DFT results

Sc4IrCuZn2 in R-3m by PET-MAD-S 1.6 (machine-learned potential) → B0 90 GPa
Ba2FeTaO6 in P4/mmm by MACE-MPA-0 (machine-learned potential) (remark: not the ground state) → B0 141 GPa